α-quartz SiO$_{2}$(0001) with 9.7 geminal OH groups per nm², etch step (*O)2Si(OH)2 + HF(g) + MeOH(g) → (*O)2SiF(OH) + CH3OH(g) + H2O(g) (HF replacing OH, with MeOH as the proton's relay), 1.44 nm² cell by rev-vdW-DF2//r2SCAN+rVV10 (remark: not checked against measurements) -> E$_{ads}$ of both molecules together before reaction (negative if bound) -1.12 eV, net reaction energy including product desorption, relative to the separated reactants 0.02 eV, reaction energy from the separated reactants to the separated products, at the best site found -0.07 eV, ΔE from separated reactants to adsorbed products, prior to desorption -0.97 eV, E$_{des}$ of both gaseous products 0.99 eV